First-principles data

BaSr₂SbN (space group P6₃/mmc)
functional: r²SCAN
shear modulus: 27 GPa
modulus of elasticity in tension: 66 GPa

Rh₆VO₄(PO₄)₅ (space group Imm2)
functional: r²SCAN
shear modulus: 69 GPa
modulus of elasticity in tension: 173 GPa

Ba2Ga2GeP2N8 (space group Pmn21)
functional: r2SCAN+rVV10
shear modulus: 77 GPa
modulus of elasticity in tension: 197 GPa

MnIrP₈ (space group C2/c)
functional: GGA-PBEsol
shear modulus: 112 GPa
modulus of elasticity in tension: 272 GPa